Calculated properties

1. scandium indium gallium nitride (Sc3In3Ga2N8) (Cm), neutral antisite In on the Ga sublattice (6-fold site), supercell of 48 atoms: HSE06 calculated largest energy gap near the Fermi level 2.332 eV, calculated highest occupied to lowest unoccupied eigenvalue gap 2.332 eV
2. In8P5As3 (P3m1): HSE06 calculated largest energy gap near the Fermi level 0.942 eV, calculated highest occupied to lowest unoccupied eigenvalue gap 0.942 eV
3. indium gallium aluminum nitride (In3GaAl3N7) (Cm), neutral interstitial N, supercell of 42 atoms: r2SCAN+rVV10 calculated largest energy gap near the Fermi level 0.516 eV, calculated highest occupied to lowest unoccupied eigenvalue gap 0.516 eV
4. magnesium zinc telluride (MgZn5Te6) (P3m1): DD-r2SCANH calculated largest energy gap near the Fermi level 2.523 eV, calculated highest occupied to lowest unoccupied eigenvalue gap 2.523 eV
5. potassium gallium selenide (KGaSe2) (C2/c), As incorporated on the Se sublattice, substituted fraction x = 1/16: PBEsol calculated largest energy gap near the Fermi level 1.672 eV, calculated highest occupied to lowest unoccupied eigenvalue gap 0.336 eV
6. As3 Ga4 In2 P3 (P1), Mg incorporated on the In sublattice (next to 2 As and 2 P), substituted fraction x = 1/4: mTASK calculated largest energy gap near the Fermi level 1.226 eV, calculated highest occupied to lowest unoccupied eigenvalue gap 0.000 eV
7. ordered In0.5Al0.5N (Pm), P incorporated on the N sublattice (site 3 of 8), substituted fraction x = 1/16: HSE06 calculated largest energy gap near the Fermi level 2.114 eV, calculated highest occupied to lowest unoccupied eigenvalue gap 2.114 eV [experimental value: In0.5Al0.5N (alloy, wurtzite, P63mc): optical gap = 2.56 eV (film, sputtered on sapphire, degenerate n-type 10^20-10^21 cm-3, Burstein-Moss shifted)]
8. indium gallium antimonide (In6GaSb7) (P1), neutral interstitial O atom, supercell of 28 atoms: PBE0 calculated largest energy gap near the Fermi level 1.120 eV, calculated highest occupied to lowest unoccupied eigenvalue gap 1.120 eV
9. Bi2 Ge1 Te4 (R-3m), Gd incorporated on the Bi sublattice, substituted fraction x = 1/8: r2SCAN+rVV10 calculated largest energy gap near the Fermi level 0.924 eV, calculated highest occupied to lowest unoccupied eigenvalue gap 0.924 eV [experimental value: undoped Bi2 Ge1 Te4 (R-3m): band gap = 0.2 eV (0 K)]
10. Ge5Si7 (Pm): r2SCANh calculated largest energy gap near the Fermi level 1.008 eV, calculated highest occupied to lowest unoccupied eigenvalue gap 1.008 eV
11. Cd2SnGeAs4 (I-4), neutral Cd vacancy (site 2 of 2), 32-atom cell: HSE06 calculated largest energy gap near the Fermi level 0.538 eV, calculated highest occupied to lowest unoccupied eigenvalue gap 0.000 eV
12. barium magnesium fluoride (Ba2MgF6) (P-3m1), neutral interstitial Li atom, supercell of 27 atoms: optB86b-vdW calculated largest energy gap near the Fermi level 7.606 eV, calculated highest occupied to lowest unoccupied eigenvalue gap 0.000 eV
13. KLi2As (Pmmn), Mn substituting for Li, 1 in 32: r2SCAN (remark: doubtful: the moment doesn't fit the electron count, so bands are partly filled on this k-mesh) calculated largest energy gap near the Fermi level 0.740 eV, calculated highest occupied to lowest unoccupied eigenvalue gap 0.000 eV
14. Mg8Sc8Sn8PN23 (P1): SCAN+rVV10 calculated largest energy gap near the Fermi level 2.261 eV, calculated highest occupied to lowest unoccupied eigenvalue gap 2.261 eV
15. thortveitite-type scandium digermanate (C2/m), Ag incorporated on the Sc sublattice, with 12.5% silver: r2SCANh calculated largest energy gap near the Fermi level 3.774 eV, calculated highest occupied to lowest unoccupied eigenvalue gap 1.574 eV
16. lithium nickel oxide (Li2NiO3) (C2/m), Cu incorporated on the Ni sublattice, substituted fraction x = 1/8: PBEsol (remark: doubtful) calculated largest energy gap near the Fermi level 0.249 eV